formula	case	functional	remark	result
m-HfO₂	(Nb_Hf + Fᵢ) complex, charge -1, spin 1/2, about C1 symmetry, nucleus: Nb with 7 O at 2.02 to 2.35 Å and 1 F at 2.50 Å, part of the defect and with the most spin	DD-PBE0 on HSE06 geometries	transition-metal guests' couplings missed their lab check; the orbital term is left out, and may be large	dipolar ⁹³Nb hyperfine coupling T (A∥ = A_iso + 2T) -93.8 MHz
amorphous Ga-Zn mixed oxide with a molar Ga-to-Zn ratio of 1:5	O atom (bonded to 4 Zn; 2.94 Å from the defect) at an O vacancy holding one H (charge +1; as H on metal; the missing O was bonded to 5 Zn; nearest metals Zn at 1.9 Å, Zn at 2.3 Å, Zn at 2.3 Å, Zn at 2.4 Å and Zn at 2.7 Å)	r2SCAN	not checked against measurements; a learned potential made the glass; without the cell's charged background, about 0.2 eV higher per unit of positive charge; with the core hole its sign may differ	O 1s binding energy shift in the initial-state approximation, relative to the O mean in the pristine film 0.03 eV; initial-state ΔBE(O 1s) vs. the same atom without the defect -0.14 eV
β-Si3N4(0001) with 6.0 NH2 and 6.0 NH per nm², then modified (NH2 replaced by Cl: 0.7 per nm²)	recoil ejection of SiCl from the surface, entire SiCl fragment knocked perpendicularly away from the surface, initially held by 3 Si–N bonds with its Si atom 2.30 Å lower than the highest atom, lateral cell area 1.50 nm², 0 K	r2SCAN	not checked against measurements	energy cost of removing a neutral SiCl group with both fragment and surface held rigid 12.78 eV
decomposition CCCHC(C)O* → CHCC* + CCO* on CuAl(001) in its η2 phase (Al/Cu-terminated, axes b < c < a)	-	harmonic transition-state theory on RPBE//rev-vdW-DF2	the surface itself rearranges; a much lower path may exist	log₁₀ of the forward rate constant kf (s⁻¹) at 200 °C 2.5; log₁₀ of the forward rate constant kf (s⁻¹) at 300 °C 4.5; log₁₀ of the forward rate constant kf (s⁻¹) at 400 °C 6.0